Computed values

Q: What does PBEsol+DMFT give for a neutral missing Pt atom (v_Pt) in PtCo6Ir (Pmmm) (calculated in a cell of 32 atoms)?
A: The long-time d-shell moment in the paramagnet (maximum over sites) is 0.979 Bohr magnetons and the maximum equal-time d-shell moment is 1.675 Bohr magnetons.

Q: What does PBEsol+DMFT give for a neutral Hf vacancy in Hf2Fe2Zn (P4/mbm) (30-atom cell)?
A: The long-time d-shell moment in the paramagnet (maximum over sites) is 2.522 Bohr magnetons and the maximum equal-time d-shell moment is 2.731 Bohr magnetons.

Q: What does PBEsol+DMFT give for substitutional Re on the Cr site (Re_Cr) in MoSi2-type AlCr2 (1 out of 18)?
A: The long-time d-shell moment in the paramagnet (maximum over sites) is 0.294 Bohr magnetons and the maximum equal-time d-shell moment is 1.961 Bohr magnetons.

Q: What does PBEsol+DMFT give for Ni7Pt3Fe4 (P4/mmm)?
A: The long-time d-shell moment in the paramagnet (maximum over sites) is 2.406 Bohr magnetons and the maximum equal-time d-shell moment is 2.696 Bohr magnetons.

Task: estimate the PBEsol+DMFT result for the (11-20) facet of Al5Co2 (R-3m) (6.9 Å slab).
Answer: long-time d-shell moment in the paramagnet (maximum over sites) 0.862 Bohr magnetons, maximum equal-time d-shell moment 1.504 Bohr magnetons and QP mass enhancement 2.219

Q: What does PBEsol+DMFT give for substitutional F on the O site (F_O) (next to 1 Ge and 2 Ti) in TiGeO4 (Pmmm) (1 out of 24)?
A: The long-time d-shell moment in the paramagnet (maximum over sites) is 0.647 Bohr magnetons and the maximum equal-time d-shell moment is 1.313 Bohr magnetons.

Task: estimate the PBEsol+DMFT result for the (100) surface of Cu2FeSnS4 (I-42m) (10.8 Å film) (remark: not the ground state).
Answer: long-time d-shell moment in the paramagnet (maximum over sites) 2.987 Bohr magnetons and maximum equal-time d-shell moment 3.118 Bohr magnetons

Task: estimate the PBEsol+DMFT result for a neutral missing Ni atom (v_Ni) (site 2 of 2) in RuNi2CaO6 (R3) (calculated in a cell of 40 atoms).
Answer: long-time d-shell moment in the paramagnet (maximum over sites) 2.238 Bohr magnetons and maximum equal-time d-shell moment 2.605 Bohr magnetons

Task: estimate the PBEsol+DMFT result for the (001) surface of MnTiO3 (Pnma) (10.2 Å film) (remark: not the ground state).
Answer: long-time d-shell moment in the paramagnet (maximum over sites) 4.844 Bohr magnetons and maximum equal-time d-shell moment 4.860 Bohr magnetons

Q: What does PBEsol+DMFT give for K2VFCl4 (P4/mmm)?
A: The long-time d-shell moment in the paramagnet (maximum over sites) is 2.011 Bohr magnetons and the maximum equal-time d-shell moment is 2.195 Bohr magnetons.

Task: estimate the PBEsol+DMFT result for the (001) facet of CrW (P4/nmm) (6.0 Å slab).
Answer: long-time d-shell moment in the paramagnet (maximum over sites) 0.186 Bohr magnetons, maximum equal-time d-shell moment 1.874 Bohr magnetons and QP mass enhancement 1.106

Task: estimate the PBEsol+DMFT result for the (100) facet of Ni4MnGe (C2/m) (3.7 Å slab).
Answer: long-time d-shell moment in the paramagnet (maximum over sites) 3.479 Bohr magnetons and maximum equal-time d-shell moment 3.639 Bohr magnetons

Q: What does PBEsol+DMFT give for TaVCo10Cu4 (Cmmm)?
A: The long-time d-shell moment in the paramagnet (maximum over sites) is 0.652 Bohr magnetons, the maximum equal-time d-shell moment is 1.891 Bohr magnetons and the QP mass enhancement is 1.976.

Q: What does PBEsol+DMFT give for Rh substituting for W in tetragonal WO3 (P4/ncc) (25% Rh)?
A: The long-time d-shell moment in the paramagnet (maximum over sites) is 0.988 Bohr magnetons and the maximum equal-time d-shell moment is 1.728 Bohr magnetons.

Task: estimate the PBEsol+DMFT result for the (100) facet of NiPdPtFe (I-4m2) (5.7 Å slab).
Answer: long-time d-shell moment in the paramagnet (maximum over sites) 2.978 Bohr magnetons and maximum equal-time d-shell moment 3.087 Bohr magnetons

Q: What does PBEsol+DMFT give for substitutional Cd on the Fe site (Cd_Fe) in Fe4ZnMnO8 (F-43m) (1 out of 8)?
A: The long-time d-shell moment in the paramagnet (maximum over sites) is 4.803 Bohr magnetons and the maximum equal-time d-shell moment is 4.822 Bohr magnetons.

Q: What does PBEsol+DMFT give for substitutional Ti on the Hf site (Ti_Hf) in AlB2-type HfB2 (P6/mmm) (1 out of 8)?
A: The long-time d-shell moment in the paramagnet (maximum over sites) is 0.031 Bohr magnetons and the maximum equal-time d-shell moment is 1.543 Bohr magnetons.

Q: What does PBEsol+DMFT give for NbSeI (F-43m)?
A: The long-time d-shell moment in the paramagnet (maximum over sites) is 0.370 Bohr magnetons, the maximum equal-time d-shell moment is 1.712 Bohr magnetons and the QP mass enhancement is 1.278.

Q: What does PBEsol+DMFT give for Ru substituting for Al in delafossite CuAlO2 (R-3m) (1 in 7)?
A: The long-time d-shell moment in the paramagnet (maximum over sites) is 0.915 Bohr magnetons and the maximum equal-time d-shell moment is 1.344 Bohr magnetons.

Q: What does PBEsol+DMFT give for Ag8Cr (I4/mmm)?
A: The long-time d-shell moment in the paramagnet (maximum over sites) is 4.604 Bohr magnetons and the maximum equal-time d-shell moment is 4.650 Bohr magnetons.

Q: What does PBEsol+DMFT give for MnMg3O4 (Pmmm)?
A: The long-time d-shell moment in the paramagnet (maximum over sites) is 4.829 Bohr magnetons and the maximum equal-time d-shell moment is 4.846 Bohr magnetons.

Q: What does PBEsol+DMFT give for Cu4PtTi (F-43m)?
A: The long-time d-shell moment in the paramagnet (maximum over sites) is 0.102 Bohr magnetons and the maximum equal-time d-shell moment is 1.647 Bohr magnetons.

Q: What does PBEsol+DMFT give for a neutral missing H atom (Va_H) in VTe2H (R3m) (calculated in a cell of 28 atoms)?
A: The long-time d-shell moment in the paramagnet (maximum over sites) is 0.334 Bohr magnetons and the maximum equal-time d-shell moment is 1.858 Bohr magnetons.

Q: What does PBEsol+DMFT give for PtNiSi (P4/nmm)?
A: The long-time d-shell moment in the paramagnet (maximum over sites) is 0.000 Bohr magnetons, the maximum equal-time d-shell moment is 0.948 Bohr magnetons and the QP mass enhancement is 1.083.